Simulation summary

| formula | space group | case | method | remark | result |
|---|---|---|---|---|---|
| Nb2Sr3O8 | R-3m, #166 | - | DFT (PBEsol) | - | harmonic mean of the directional hole effective masses 2.161 mₑ |
| ordered Mg0.4Zn0.6Se0.2S0.2Te0.6 | C2221, #20 | - | PET-OMAD-S+D3(BJ) (machine-learned potential) | without LO-TO splitting | highest Γ-point phonon frequency 329 cm^-1 |
| ordered InGa0.5Al0.5O3 | Cm, #8 | - | DFT (r2SCAN) | - | volume 11.6 A^3/atom |
| HfTiS3Se | Pm | +1% biaxial strain in the (100) plane | HSE06+D3 | - | calculated E_gap 0.90 eV |